Simulation summary

| compound | case | theory | remark | passivation energy referenced to molecular F2 (negative = exothermic, E_F at mid-gap of SnO) [eV] | passivation reaction energy (negative if exothermic) from 2 HF, releasing H2 (Fermi level at mid-gap of SnO) [eV] |
|---|---|---|---|---|---|
| O vacancy with added 2 F near the interface of amorphous Al2O3 on SnO(001) | 2.7 Å deep in SnO, measured from interface 1 | r²SCAN+rVV10 | one site in one model; includes a wider rearrangement of the stack; a lower state of another sort isn't counted; its depth differs with its charge; not checked against measurements | -7.64 | -2.01 |